Simulation summary

BLYP predicts that rhombohedral Cu6Au2Ag7 (No. 146) (remark: doubtful: it includes the strain energy of another functional's geometry) has a mixing enthalpy with respect to P-3m1 Au3Cu2 and P-3m1 Ag3Cu2 of -13.28 meV/atom.